DFT results

## SnCuCo in #194
MACE-MPA-0 (machine-learned potential) results
shear modulus (Hill average): 36.93 GPa
Young's modulus (Hill average): 100.7 GPa
elastic constant C11: 185.0 GPa
elastic constant C12: 130.5 GPa
elastic constant C13: 57.32 GPa
elastic constant C33: 251.9 GPa

## SnSi$_{2}$C$_{3}$ in #156
PET-OMAD-S+D3(BJ) (machine-learned potential) results
shear modulus (Hill average): 126.2 GPa
Young's modulus (Hill average): 308.3 GPa
elastic constant C11: 368.8 GPa
elastic constant C12: 96.24 GPa
elastic constant C13: 73.75 GPa
elastic constant C33: 442.0 GPa

## LiNa2CuSe2 in P-6m2
PET-OMAD-S (machine-learned potential) results
shear modulus (Hill average): 20.91 GPa
Young's modulus (Hill average): 52.11 GPa
elastic constant C11: 97.63 GPa
elastic constant C12: 38.52 GPa
elastic constant C13: 16.59 GPa
elastic constant C33: 30.27 GPa

## Zn$_{3}$Ca$_{2}$Ba$_{2}$HgO$_{8}$ in #123
SevenNet-0 (machine-learned potential) results
shear modulus (Hill average): 34.62 GPa
Young's modulus (Hill average): 90.23 GPa
elastic constant C11: 150.9 GPa
elastic constant C12: 95.27 GPa
elastic constant C13: 25.40 GPa
elastic constant C33: 120.1 GPa

## AlGaInN$_{3}$ in #156
PET-MAD-S 1.6 (machine-learned potential) results
shear modulus (Hill average): 85.80 GPa
Young's modulus (Hill average): 221.7 GPa
elastic constant C11: 302.0 GPa
elastic constant C12: 120.6 GPa
elastic constant C13: 101.4 GPa
elastic constant C33: 347.7 GPa

## NiS in #166
MACE-MPA-0 (machine-learned potential) results
shear modulus (Hill average): 53.54 GPa
Young's modulus (Hill average): 142.0 GPa
Poisson's ratio (Hill average): 0.327
longitudinal speed of sound in a polycrystal: 6.060 km/s
transverse speed of sound in a polycrystal: 3.075 km/s
elastic Debye temperature: 433.0 K
measured: NiS (phase not stated): Debye temperature = 287 K (calorimetric, from heat capacity near 40 K, apparently counted per formula unit rather than per atom)

## BaNCTeCl in #11
PBE results
shear modulus (Hill average): 8.31 GPa
Young's modulus (Hill average): 21.15 GPa
Poisson's ratio (Hill average): 0.273
longitudinal speed of sound in a polycrystal: 2.643 km/s
transverse speed of sound in a polycrystal: 1.477 km/s

## VGaRb$_{4}$F$_{12}$ in #164
PET-MAD-S 1.6 (machine-learned potential) results
shear modulus (Hill average): 11.83 GPa
Young's modulus (Hill average): 29.96 GPa
elastic constant C11: 51.22 GPa
elastic constant C12: 17.85 GPa
elastic constant C13: 10.34 GPa
elastic constant C33: 25.96 GPa